Computed values

Calculations on NiBBi (space group C2/m) with r2SCAN+rVV10 yield a cell volume per atom of 17 Å³/atom.
With r2SCAN+rVV10, we obtain for MnCH₃PO₃·H₂O (space group Pnma) a cell volume per atom of 10 Å³/atom.
With DFT-r2SCAN, we obtain for NbCr₂C₂ (space group P3̄m1) a cell volume per atom of 11 Å³/atom.
With r2SCAN+rVV10, we obtain for ZrNb₂O₇ (space group Pmmm) a cell volume per atom of 12 Å³/atom.